First-principles data

crystal; space group; case; theory; result
AlMn5Nb4; P4/mmm; -; DFT (r2SCAN); "modulus of elasticity in shear 83.7 GPa; elastic modulus 216 GPa; Poisson's ratio 0.29; crystallographic density Dx 7.65 g/cm³; hydrostatic bulk modulus 171 GPa; universal anisotropic index 0.09"
Ni2Cu2Zn7; Imm2; -; DFT (r2SCAN); "plasma frequency 6.22 eV; vF,rms 8.00 ×10⁵ m/s; electrical resistivity times electron MFP 10.6 ×10⁻¹⁶ Ω m²; ħω_p,min 5.26 eV; max. plasma freq. 6.77 eV; ρ × λ (best axis) 9.14 ×10⁻¹⁶ Ω m²"
Am2BaK2O7; I4/mmm; -; DFT (r2SCAN); "theoretical lowest direct bandgap 1.24 eV; theoretical band-gap energy (incl. SOC) 0.97 eV"
CoNiSr; Imma; -; DFT (r2SCAN); "average Bader volume per Sr atom 16.9 Å^3; average Bader volume per Ni atom 17.9 Å^3; average Bader volume per Co atom 17.3 Å^3"
RbPbTiCl6; P1; -; r2SCAN+U+rVV10; "theoretical lowest direct bandgap 1.78 eV; theoretical band-gap energy (incl. SOC) 1.71 eV"
Sb5Sc6Te; C2/m; -; r2SCAN+rVV10; bulk elastic modulus 72 GPa
CoMg2Sc3; Cmmm; -; DFT (r2SCAN); "plasma frequency 2.85 eV; vF,rms 2.55 ×10⁵ m/s; electrical resistivity times electron MFP 17.1 ×10⁻¹⁶ Ω m²; ħω_p,min 2.61 eV; max. plasma freq. 3.26 eV; ρ × λ (best axis) 13.1 ×10⁻¹⁶ Ω m²"
ordered Ta0.5Nb0.5Co2; F-43m; -; DFT (r2SCAN); "interband part of Im ε(ω) at a photon energy of 3 eV 24; interband part of Im ε(ω) at a photon energy of 5 eV 9.5"
Cs2NpPr2Se6; C2/m; -; r2SCAN+rVV10 shifted to the HSE06 gap; "index of refraction at 589 nm for light polarized perpendicular to the ab-plane 2.21; refractive index at 589 nm in a direction 4° from the a axis 2.44; refractive index at 589 nm nearly normal to the ac plane 2.44"
C5H7N3OS2; P-1; -; r2SCAN + SOC; "valence-band spin splitting Δv 0.00 meV; valence-band spin-splitting constant 0.00 eV Å; spin-splitting energy ΔE (CB) 0.00 meV; linear spin-splitting coefficient of the conduction band 0.00 eV Å"
Ba2TiO3(TeO3); R3; -; DFT (r2SCAN); "m*_DOS (electrons) 1.7 m0; conduction band effective density of states Nc at room temperature 5.4e+19 per cm³; splitting between the lowest and second-lowest conduction bands 0.20 eV; hole effective mass mh* 0.89 m0; valence band DOS mass 0.86 m0; valence-band effective DOS at room temperature 2e+19 per cm³"
Ba2FeOsO6; R-3m; -; r2SCAN+U; theoretical VBM–CBM gap 1.03 eV
CuGa5LaPt; Imm2; -; DFT (r2SCAN); "average QTAIM charge of La 1.55 e; average QTAIM charge of Pt -1.47 e; average QTAIM charge of Cu -0.51 e; average QTAIM charge of Ga 0.09 e"
Cs2TlPaF8; I-4m2; -; r2SCAN shifted to the HSE06 gap; "real part of the refractive index at 589 nm with the electric field perpendicular to c 1.61; nc(589 nm) 1.62"
Sc2SnTe; I41/amd; Mössbauer hyperfine parameters of 119Sn; r2SCAN+rVV10; "Sn isomer shift relative to CaSnO3 or SnO2 1.91 mm/s; ΔEQ(Sn) 0.16 mm/s; principal component of the electric field gradient at the tin site -1.88 ×10²¹ V/m²; Sn quadrupolar asymmetry parameter ηQ 0.00"
AlCrFeMn; R3m; -; DFT (r2SCAN); density of electronic states at εF 0.48 per eV per atom
CaIn5S8; F-43m; -; r2SCAN+rVV10; "modulus of elasticity in shear 9.6 GPa; elastic modulus 27.5 GPa; Poisson's ratio 0.43; crystallographic density Dx 4.26 g/cm³; hydrostatic bulk modulus 62.9 GPa; universal anisotropic index 3.5"
Cr3O8; C2/m; -; hybrid DFT (HSE06); theoretical lowest direct bandgap 2.06 eV
Ca2Cu4InSn3; P-4m2; -; DFT (r2SCAN); "reflectance trough wavelength 500 nm; minimum reflectance of the dip 42 %"
Au4GeSb3Sr2; P-4m2; -; r2SCAN+rVV10; DOS(EF) (with SOC) 0.34 per eV per atom
C2Nb3P; P63/mmc; -; DFT (r2SCAN); "modulus of elasticity in shear 154 GPa; elastic modulus 386 GPa; Poisson's ratio 0.25; crystallographic density Dx 7.24 g/cm³; hydrostatic bulk modulus 257 GPa; universal anisotropic index 0.38"
GeRa2Se2Te2; P21/m; -; r2SCAN+rVV10; "average QTAIM charge of Ra 1.49 e; average QTAIM charge of Ge 0.72 e; average QTAIM charge of Te -0.86 e; average QTAIM charge of Se -0.99 e"
TaPdP2; Pnma; -; DFT (r2SCAN); "interband part of Im ε(ω) at a photon energy of 0.5 eV 41; interband part of Im ε(ω) at a photon energy of 0.75 eV 32; interband part of Im ε(ω) at a photon energy of 1 eV 34; interband part of Im ε(ω) at a photon energy of 1.25 eV 32; interband part of Im ε(ω) at a photon energy of 1.5 eV 30; interband part of Im ε(ω) at a photon energy of 2 eV 19"
Mn3Ni20P6; Fm-3m; -; DFT (r2SCAN); "average Bader volume per Mn atom 11.5 Å^3; average Bader volume per Ni atom 11.2 Å^3; average Bader volume per P atom 11.8 Å^3"
Te2ZnZr6; P-62m; -; DFT (r2SCAN); "principal component of the electric field gradient at the zinc site -5.25 ×10²¹ V/m²; Zn quadrupolar asymmetry parameter ηQ 0.00; magnitude of CQ(Zn) 15.5 MHz; frequency of the uppermost Zn NQR line 4.65 MHz; principal component of the electric field gradient at the tellurium site -1.27 ×10²¹ V/m²; Te quadrupolar asymmetry parameter ηQ 0.00"
AgCa2Ga7; P-4m2; -; DFT (r2SCAN); crystallographic density Dx 5.67 g/cm³
Fe3Al13; R3c; -; DFT (r2SCAN); minimum iron–aluminum bond distance d_min 2.44 angstrom
Eu2MgO6Tc; C2/m; -; hybrid DFT (HSE06); theoretical lowest direct bandgap 0.53 eV
S4SnTe; P2/m; -; r2SCAN+rVV10; "energy above the convex hull 57 meV atom⁻¹; cohesive energy 3.25 eV/atom; crystallographic density Dx 4.33 g/cm³; formation enthalpy with spin-orbit coupling -0.193 eV/atom"
F2O4RbSSb; Pna21; -; hybrid DFT (HSE06); theoretical VBM–CBM gap 6.24 eV
AcPaS4; P4/mmm; -; r2SCAN+rVV10; volume per atom 24.9 Å3/atom
C8H16N4S2; P-1; -; r2SCAN+rVV10; "average QTAIM charge of C 0.31 e; average QTAIM charge of H 0.14 e; average QTAIM charge of N -1.19 e; average QTAIM charge of S 0.00 e"